DFT results

rhombohedral BiGdO$_{3}$ (space group R-3, No. 148) / r²SCAN and HSE06 / static dielectric constant κ 26.7
cubic calcium scandium germanate (space group Ia-3d, No. 230) / r2SCAN / static dielectric constant κ 11.4
orthorhombic Au$_{2}$CaSe$_{4}$Sn (space group I222, No. 23) / r²SCAN and r²SCAN+rVV10 / static dielectric constant κ 12.7
tetragonal Bi$_{2}$ILuO$_{4}$ (space group P4/mmm, No. 123) / r2SCAN / static dielectric constant κ 24.3
monoclinic BaEr$_{2}$O$_{10}$Si$_{3}$ (space group P2$_{1}$/m, No. 11) / r2SCAN / static dielectric constant κ 9.7
CaFeOS (space group P63mc) / r²SCAN and HSE06 / static dielectric constant κ 11.2
cubic Bi$_{4}$Th$_{3}$ (space group I-43d, No. 220) / r²SCAN and r²SCAN+rVV10 / static dielectric constant κ 38.6
rhombohedral Br$_{6}$Na$_{3}$Sm (space group R-3, No. 148) / r²SCAN and r²SCAN+rVV10 / static dielectric constant κ 6.4
AgIn5Se8 (space group P-42m) / r²SCAN and r²SCAN+rVV10 / static dielectric constant κ 11.2
monoclinic S$_{6}$Sb$_{3}$Y (space group P2$_{1}$/m, No. 11) / r²SCAN and r²SCAN+rVV10 / static dielectric constant κ 36.0
quadruple perovskite Cu$_{3}$Fe$_{4}$NdO$_{12}$ / r²SCAN+U and HSE06 / static dielectric constant κ 21.2
monoclinic Bi$_{2}$MgO$_{4}$ (space group C2/m, No. 12) / r2SCAN / static dielectric constant κ 27.6